Simulation summary

HISS gives a carbon divacancy (V_C–V_C) in 4H-SiC (C(h) and C(k) sites, total magnetization 0 μ_B (q = +2) and 1 μ_B (q = +1)) (remark: such values missed their lab check) a reorganisation energy λ for q = +2, starting at the q = +1 equilibrium geometry of 0.60 eV, a S_HR in charge state +2, from the geometry of charge state +1 of 13, an effective phonon frequency ħΩ for charge state +2 in the +2/+1 configuration coordinate diagram of 42 meV, a reorganisation energy λ for q = +1, starting at the q = +2 equilibrium geometry of 0.61 eV, a S_HR in charge state +1, from the geometry of charge state +2 of 12 and an effective phonon frequency ħΩ for charge state +1 in the +2/+1 configuration coordinate diagram of 44 meV.
HISS predicts that N on O's site in monoclinic HfO2 [P21/c] (on the O site with 3 Hf neighbours at a mean 2.08 Å, net spin 0 μB at charge +1 and 1 μB at charge 0) (remark: one charge is never the lowest (negative U); a lower electronic state was found; such values missed their lab check) has a reorganisation energy λ for q = +1, starting at the q = 0 equilibrium geometry of 2.53 eV.
r2SCAN predicts that the bismuth–vacancy pair (V_Si–Bi_Si) in diamond cubic Si (net spin moment: 1 μB for charge 0, 2 μB for charge -1) (remark: the spin is unsure; may be a broken-symmetry spin state; such values missed their lab check) has a reorganisation energy λ for q = 0, starting at the q = -1 equilibrium geometry of 0.08 eV, a S_HR in charge state 0, from the geometry of charge state -1 of 5.6, an effective phonon frequency ħΩ for charge state 0 in the 0/-1 configuration coordinate diagram of 15 meV, a reorganisation energy λ for q = -1, starting at the q = 0 equilibrium geometry of 0.07 eV, a S_HR in charge state -1, from the geometry of charge state 0 of 5.4 and an effective phonon frequency ħΩ for charge state -1 in the 0/-1 configuration coordinate diagram of 14 meV.
DD-r²SCAN predicts that Y on Si's site in alpha-quartz SiO2 [P3221] (net spin 2 μB at charge +1 and 1 μB at charge 0) (remark: it has rearranged away from the named sites; the same atoms are lower as another defect; such values missed their lab check) has a reorganisation energy λ for q = +1, starting at the q = 0 equilibrium geometry of 1.80 eV, a S_HR in charge state +1, from the geometry of charge state 0 of 73, an effective phonon frequency ħΩ for charge state +1 in the +1/0 configuration coordinate diagram of 21 meV, a reorganisation energy λ for q = 0, starting at the q = +1 equilibrium geometry of 1.99 eV, a S_HR in charge state 0, from the geometry of charge state +1 of 67 and an effective phonon frequency ħΩ for charge state 0 in the +1/0 configuration coordinate diagram of 26 meV.